With r²SCAN, we obtain for a Ga atom (bonded to 4 O at 1.83 to 1.86 Å) in a-InGaZnO4 obtained at a quenching rate of 270 K ps⁻¹ (pristine structure from quench run 3) (remark: such values missed their lab check; a learned potential made the glass) a C_Q(⁷¹Ga) of 9.4 MHz and an asymmetry ηQ of the quadrupole coupling tensor of 0.47. Calculations on a Ga atom (bonded to 5 O at 1.80 to 2.22 Å) in Ga2O3 in the amorphous state (pristine structure from quench run 4) with LAK on r²SCAN geometries (remark: such values missed their lab check; a learned potential made the glass) yield a C_Q(⁷¹Ga) of -29.5 MHz. Calculations on a Ga atom (bonded to 4 O; 3.90 Å from the defect) at interstitial H (charge -1; as H on metal; nearest metals Zn at 1.6 Å, Zn at 1.8 Å, Zn at 2.8 Å, Zn at 3.2 Å and Ga at 3.3 Å) in amorphous Ga-Zn oxide (Ga:Zn = 1:2) with HSE06 on r²SCAN geometries (remark: such values missed their lab check; a learned potential made the glass; usually not the lowest form at this charge; includes a lasting rearrangement of the glass; the sign means little, as η is near 1) yield a C_Q(⁷¹Ga) of -15.9 MHz. Calculations on a Ga atom (bonded to 6 O at 1.97 to 2.05 Å) in a-In–Ga–Zn–O with cation ratio In:Ga:Zn = 10:1:1 (pristine structure from quench run 3) with r²SCAN (remark: such values missed their lab check; a learned potential made the glass) yield a C_Q(⁷¹Ga) of -11.2 MHz and an asymmetry ηQ of the quadrupole coupling tensor of 0.83. With r²SCAN, we obtain for a Ga atom (bonded to 4 O; 2.67 Å from the defect) at an O vacancy (charge 0; the missing O was bonded to 2 Ga and 1 Zn; nearest metals Zn at 1.6 Å, Ga at 1.6 Å, Ga at 2.7 Å, Zn at 3.7 Å and Ga at 3.7 Å) in amorphous Ga-Zn mixed oxide with a molar Ga-to-Zn ratio of 1:1 (remark: such values missed their lab check; a learned potential made the glass) a C_Q(⁷¹Ga) of -21.0 MHz and an asymmetry ηQ of the quadrupole coupling tensor of 0.85. With HSE06 on r²SCAN geometries, we obtain for a Ga atom (bonded to 4 O at 1.82 to 1.94 Å) in a-In–Ga–Zn–O with cation ratio In:Ga:Zn = 1:2:1 (pristine structure from quench run 4) (remark: such values missed their lab check; a learned potential made the glass) a C_Q(⁷¹Ga) of 18.3 MHz. Calculations on a Ga atom (bonded to 4 O; 3.96 Å from the defect) at an O vacancy holding one H (charge +1; as H on metal; the missing O was bonded to 1 In, 1 Ga and 1 Zn; nearest metals Zn at 1.8 Å, In at 2.2 Å, Ga at 2.7 Å, Zn at 3.3 Å and Zn at 3.7 Å) in a-In–Ga–Zn–O with cation ratio In:Ga:Zn = 1:3:2 with r²SCAN (remark: such values missed their lab check; a learned potential made the glass) yield a C_Q(⁷¹Ga) of -21.7 MHz and an asymmetry ηQ of the quadrupole coupling tensor of 0.59. Calculations on a Ga atom (bonded to 4 O; 2.91 Å from the defect) at interstitial H (charge -1; as a hydroxyl; nearest metals Ga at 2.4 Å, Ga at 2.4 Å, Zn at 2.9 Å, Ga at 2.9 Å and Ga at 3.3 Å) in amorphous Ga-Zn mixed oxide with a molar Ga-to-Zn ratio of 5:1 with LAK on r²SCAN geometries (remark: such values missed their lab check; a learned potential made the glass; metals trap two of the electrons, and in HSE06 such forms are almost never as stable as charge +1) yield a C_Q(⁷¹Ga) of -16.3 MHz. With r²SCAN, we obtain for a Ga atom (bonded to 4 O; 3.14 Å from the defect) at an O vacancy holding one H (charge -1; as H on metal; the missing O was bonded to 2 Ga and 1 Zn; nearest metals Ga at 1.3 Å, Ga at 2.0 Å, Zn at 2.1 Å, Ga at 3.1 Å and Ga at 3.3 Å) in amorphous Ga-Zn mixed oxide with a molar Ga-to-Zn ratio of 2:1 (remark: such values missed their lab check; a learned potential made the glass; metals trap two of the electrons, and in HSE06 such forms are almost never as stable as charge +1) a C_Q(⁷¹Ga) of -8.3 MHz and an asymmetry ηQ of the quadrupole coupling tensor of 0.12. With r²SCAN, we obtain for a Ga atom (bonded to 4 O; 3.36 Å from the defect) at an O vacancy (charge +2; the missing O was bonded to 2 In and 2 Zn; nearest metals Zn at 2.0 Å, In at 2.4 Å, In at 2.4 Å, Zn at 3.0 Å and Ga at 3.4 Å) in a-In–Ga–Zn–O with cation ratio In:Ga:Zn = 1:1:2 (remark: such values missed their lab check; a learned potential made the glass; includes a lasting rearrangement of the glass) a C_Q(⁷¹Ga) of -19.6 MHz and an asymmetry ηQ of the quadrupole coupling tensor of 0.47. With HSE06 on r²SCAN geometries, we obtain for a Ga atom (bonded to 5 O; to 6 O without the defect; 2.17 Å from the defect) at an O vacancy (charge +2; the missing O was bonded to 3 Ga; nearest metals Ga at 1.7 Å, Ga at 2.1 Å, Ga at 2.2 Å, Ga at 2.4 Å and Ga at 3.2 Å) in amorphous In-Ga mixed oxide with a molar In-to-Ga ratio of 1:5 (remark: such values missed their lab check; a learned potential made the glass) a C_Q(⁷¹Ga) of 22.7 MHz. Calculations on a Ga atom (bonded to 4 O; 3.43 Å from the defect) at an O vacancy holding one H (charge +1; as H on metal; the missing O was bonded to 2 In and 1 Ga; nearest metals Ga at 1.9 Å, In at 2.0 Å, In at 2.1 Å, Ga at 3.4 Å and In at 3.6 Å) in amorphous In-Ga oxide (In:Ga = 2:1) with HSE06 on r²SCAN geometries (remark: such values missed their lab check; a learned potential made the glass) yield a C_Q(⁷¹Ga) of -11.9 MHz. Calculations on a Ga atom (bonded to 4 O at 1.84 to 1.89 Å) in a-In–Ga–Zn–O with cation ratio In:Ga:Zn = 2:1:1 (pristine structure from quench run 1) with r²SCAN (remark: such values missed their lab check; a learned potential made the glass) yield a C_Q(⁷¹Ga) of 21.1 MHz and an asymmetry ηQ of the quadrupole coupling tensor of 0.15. Calculations on a Ga atom (bonded to 4 O; 2.24 Å from the defect) at interstitial H (charge -1; as H on metal; nearest metals Zn at 1.7 Å, In at 2.1 Å, Ga at 2.2 Å, In at 3.2 Å and In at 3.7 Å) in a-In–Ga–Zn–O with cation ratio In:Ga:Zn = 4:1:1 with HSE06 on r²SCAN geometries (remark: such values missed their lab check; a learned potential made the glass; usually not the lowest form at this charge; includes a lasting rearrangement of the glass) yield a C_Q(⁷¹Ga) of -19.2 MHz.